Calculated properties

Q: What does HSE06 hybrid DFT give for Ga2Si2O7 [No. 15]?
A: The formation energy is -2.45 eV/atom.

Task: estimate the r2SCAN meta-GGA result for Y4Fe3Al16 [No. 123].
Answer: formation energy -0.38 eV/atom